WMn₂Si [Fm3̄m], Ta substituting for W (Ta_W), substituted fraction x = 1/8 by PET-OMAD-S (machine-learned potential) → substitution energy E_sub -0.61 eV
Sb₃AsN₄O₄ [P1] by PBEsol → compression modulus 23 GPa
cubic Laves phase TiCr₂, Ta substituting for Ti (Ta_Ti), substituted fraction x = 1/8 by r2SCAN → electronic DOS in a window of about ±0.4 eV centered on the Fermi energy 0.564 states/eV per atom
Ba4Ta2O9 [P63/m], S substituting for O (5-fold site), 1 in 18 by ωB97X → calculated maximum bandgap in the neighbourhood of the Fermi energy 9.236 eV, calculated HOMO-LUMO gap 9.236 eV
In₂Ga₆P₇As [R3m] by HSE06 → calculated maximum bandgap in the neighbourhood of the Fermi energy 1.686 eV, calculated HOMO-LUMO gap 1.686 eV
La₂WO₆ [P2₁/c], neutral vacant La site (Va_La), simulation box of 36 atoms by PBEsol (remark: doubtful: two programs disagree under PBEsol) → net spin magnetic moment per cell 1 μ_B
LaIn3Bi2 [C2/c], (001) surface, 4.6 Å film by PET-OMat-S (machine-learned potential) → γ_surf 0.42 J/m^2
Zr2V3Ir [R-3m], Ta substituting for V, 1 in 12 by LDA (remark: doubtful: it includes the strain energy of another functional's geometry) → substitution energy E_sub 0.23 eV